Computed values

wurtzite AlN [P6_3mc], Li substituting for Al paired with a H interstitial, charge +1, spin 1, about Cs symmetry, nucleus: Li with 4 N at 1.90 to 2.16 Å, 1 H at 1.91 Å and 3 Al at 2.50 to 2.54 Å, part of the defect, 2.03 Å from the atom with the most spin by HSE06 (remark: the ground state is unsure) => principal ⁷Li hyperfine value (smallest in size) 7.76 MHz, principal ⁷Li hyperfine value (middle in size) 12.0 MHz, principal ⁷Li hyperfine value (largest in size) 17.2 MHz
Ni3Si [Pm-3m], sulfur trapped by the nickel vacancy by RPBE on rescaled r2SCAN geometries (remark: not checked against measurements; the small cell strains the interstitial, raising its energy) => log10 of the vacancies per host atom needed to trap half of the S (100 °C) -41.0, log10 of the vacancies per host atom needed to trap half of the S (400 °C) -23.1, log10 of the vacancies per host atom needed to trap half of the S (800 °C) -14.8
gaseous SiH(NHMe), name: hydrido(methylamido)silicon by binary-encounter-Bethe (BEB) theory on G0W0 levels//ωB97X-D3(BJ) (remark: not checked against measurements) => total electron-impact ionization cross section at 70 eV 9.77 Å², total electron-impact ionization cross section at 100 eV 9.24 Å², total electron-impact ionization cross section at 200 eV 7.06 Å², total electron-impact ionization cross section at 500 eV 4.02 Å², total electron-impact ionization cross section at 1000 eV 2.41 Å²
hydroxylated monoclinic ZrO2(001), with 7.5 bridging OH per nm², band of the O-H stretch of hydrogen-bonded OH bonded to two Zr (one mode per cell) at the reacting site after the step O-H* + HfCl4 → O-HfCl3* + HCl, 1.1 nm² cell by r2SCAN+rVV10 (remark: not checked against measurements; the product may have lower forms) => infrared intensity (per cell, field normal to the surface) 2.1 km/mol
clean CoSi2(111) (Si-Co-Si trilayer at the surface) after uptake of 3.6 Cl/nm², reaction 1/2 Cl2(g) → Cl(surface), surface area of 1.10 nm² per cell by RPBE//r2SCAN+rVV10 (remark: not checked against measurements) => mean reaction energy (from zero up to this coverage) -1.55 eV, mean reaction energy (from 0.9 per nm² up to this coverage) -1.58 eV
ZrC [Fm-3m], Sb impurity, Δμi ≤ 0 and vacancy E_f ≥ 0 as the only bounds on the rich limits, no limits from other compounds by RPBE on r2SCAN geometries (remark: not checked against measurements) => equilibrium activation energy of diffusion as an interstitial, from its most stable site (Zr-rich) 8.27 eV, equilibrium activation energy of diffusion as an interstitial, from its most stable site (C-rich) 7.89 eV
amorphous In-Ga oxide (In:Ga = 1:5), Ga atom (bonded to 4 O; 2.96 Å from the defect) at an O vacancy holding one H (charge -1; as H on metal; the missing O was bonded to 1 In and 2 Ga; nearest metals Ga at 1.7 Å, In at 1.9 Å, Ga at 2.1 Å, Ga at 3.1 Å and Ga at 3.6 Å) by r2SCAN (remark: not checked against measurements; a learned potential made the glass; metals trap two of the electrons, and in HSE06 such forms are almost never as stable as charge +1; without the cell's charged background, about 0.2 eV higher per unit of positive charge; with the core hole its sign may differ) => initial-state Ga 1s binding-energy shift (relative to its element's mean in the defect-free film) 0.14 eV, initial-state Ga 1s binding-energy shift (relative to the same atom without the defect) 0.14 eV
interstitial copper near the interface of SiO2 on Si3N4, 0.5 Å into the amorphous SiO2 from interface 2, bonded to 2 N + 2 O at charge +2, bonded to 1 N + 1 O + 2 Si at charge -1, Fermi level at the VBM of amorphous Si3N4, against fcc Cu by HISS (remark: one site in one model; not converged with the cell's size; a hybrid's energy for a metal is a doubtful reference; not checked against measurements) => formation energy (charge -1) 6.72 eV
La substituted at the W position in non-crystalline Ru46W28N26, arithmetic mean over sites by r2SCAN (remark: not checked against measurements; a learned potential made the glass; only 2 sites gave a value) => substitution energy (against bulk La and bulk W) -0.15 eV
dissociation of adsorbed CHOH into adsorbed HCO and H on the Si/Ti-terminated Ti5Si3(0001) surface by optB88-vdW//rev-vdW-DF2 (remark: not checked against measurements; the program warned about an electronic state) => reaction energy (each species adsorbed separately) -2.33 eV
orthorhombic (Pca2_1) Hf0.5Zr0.5O2(001) ferroelectric capacitor with W(110) electrodes at zero bias, 8 cation monolayers, chemically ordered alloy, epitaxially strained bcc W, ideal abrupt monodomain, nonpolar reference cubic fluorite, Ru substituted for the electrode metal in the plane next to the film at the top interface, P pointing into the top interface by RPBE on r2SCAN+rVV10 geometries (remark: the same calculation in HSE06 missed its lab check; an electrode reconstructed) => electron barrier (interface that the polarization points away from) 1.42 eV, electron barrier (interface that the polarization points toward) 2.25 eV, hole barrier (interface that the polarization points away from) 2.76 eV, hole barrier (interface that the polarization points toward) 1.93 eV
amorphous-phase InGaZnO4, O atom (neighbours Ga at 1.82 Å (which has 4 O), Zn at 1.97 Å (4 O), In at 2.12 Å (5 O); 4.28 Å from the defect) at an O vacancy holding one H (charge 0; as H on metal; the missing O was bonded to 1 In, 2 Ga and 1 Zn; nearest metals Ga at 1.8 Å, Zn at 2.1 Å, In at 2.3 Å, Ga at 2.4 Å and In at 3.3 Å) by r2SCAN (remark: not checked against measurements; a learned potential made the glass; it may ionize in a larger cell; this form is never the stable one in HSE06) => isotropic ¹⁷O hyperfine coupling -57.7 MHz, principal ¹⁷O hyperfine value (smallest in size) -48.5 MHz, principal ¹⁷O hyperfine value (middle in size) -48.8 MHz, principal ¹⁷O hyperfine value (largest in size) -75.7 MHz